Formula; Space group; Case; Theory; Result
Ba2HfPbO6; P4/mmm; +2.4% uniaxial strain along [001]; r2SCAN+SOC; "strain energy 6.045 meV/atom; tension-positive uniaxial stress 5.165 GPa"
SnZrSe₄; -; 2D sheet, +4.8% in-plane uniaxial strain perpendicular to the shortest lattice vector; PET-MAD-S 1.6 (machine-learned potential); "strain energy 15.13 meV/atom; 2D uniaxial stress σ (positive in tension) 2.350 N/m"
rhombohedral Cr₂Te₃ (dichromium tritelluride); No. 148; (11-20) biaxial strain, ε = -0.5%; MACE-MPA-0 (machine-learned potential); "strain energy 0.309 meV/atom; mean biaxial stress (tension positive) -0.387 GPa"
ZnCdSn4O6; Cm; +1.5% biaxial strain in the (010) plane; DFT-PBE; "strain energy 2.232 meV/atom; mean biaxial stress (tension positive) 1.404 GPa"